Calculated properties

Crystal  Symmetry  Theory  Result
Sr7H12Br2  P-6  r²SCAN  electron mass (in the ab plane) 3.6 m_e; electron mass (along c) 2.4 m_e
LaCuOTe  P4/nmm  r²SCAN  electron mass (in the ab plane) 0.35 m_e; electron mass (along c) 1.9 m_e
Sr$_3$Si$_2$P$_4$  C2/c  r2SCAN+rVV10  electron mass (along b) 0.24 m_e; electron mass (at 7° from a) 0.38 m_e; electron mass (at 7° from the normal to the ab plane) 2.5 m_e
Cr$_2$ScK$_3$S$_6$  C2/m  r²SCAN  electron mass (at 14° from a) 1.8 m_e; electron mass (along b) 2.6 m_e; electron mass (at 14° from the normal to the ab plane) 4.4 m_e